{"compound": "amorphous InGaZnO4 (cooled at 270 K/ps)", "system": "O atom (bonded to 3 In; 3.15 Å from the defect) at an O vacancy (charge 0; the missing O was bonded to 2 In and 1 Ga; nearest metals Ga at 1.1 Å, In at 2.0 Å, In at 3.0 Å, Zn at 3.2 Å and In at 3.6 Å)", "method": "HSE06 on r²SCAN geometries", "remark": "such values missed their lab check; a learned potential made the glass; includes a lasting rearrangement of the glass", "¹⁷O quadrupole coupling C_Q (eQV_zz/h) [MHz]": 6.13}